Simulation summary

According to a mean-field microkinetic model on r²SCAN+rVV10//rev-vdW-DF2 (worse than guessing on published processes), AB-type thermal ALD of Ru on Ru(10-11) (A = Ru(Et)(Cp)(CO)2, B = O3) (doses: 10 Pa for 2 s then 100 Pa for 10 s, with 5 s purges) (remark: this model missed its lab check; the model has no sink for the precursor's carbon, so any that stays limits growth; saturation is unsure, as dense layers rebuild the surface) has a lower limit of the ALD temperature window (scanned from 50 to 400 °C) of 225 °C.